First-principles data

Crystal  Case  Method  Remark  Result
polar orthorhombic (Pca21) ZrO2 with Ba on 3.12% of the cation sites and compensating vacancies on 1.56% of the O sites  (001) film at -1% biaxial strain, one quasi-random Zr31BaO63 cell  LDA  not checked against measurements  theoretical electronic band gap (counting any defect levels) 3.73 eV
(31-40) 180° domain wall in wurtzite GaN  IDB* with kinks 3.5 u.c. apart, migration step = shift of the existing kinks  r2SCAN+rVV10  not checked against measurements; small changes of the gap are unreliable  theoretical electronic band gap (of a single domain, on the supercell's k-mesh) 2.37 eV; theoretical electronic band gap (with the walls, on the supercell's k-mesh) 2.38 eV; ΔE_VBM relative to a single domain 0.02 eV; change in conduction band minimum from the single-domain value 0.03 eV
Pca2₁ HfO2  (111)-oriented film, 0% biaxial strain  r2SCAN+rVV10  not checked against measurements  theoretical electronic band gap 4.98 eV
wurtzite ZnO with Li on 4.17% of the cation sites and Sc on 4.17% of the cation sites  stress-free, one quasi-random Zn44Li2Sc2O48 cell  HSE06  this method missed its lab check  theoretical electronic band gap (counting any defect levels) 2.66 eV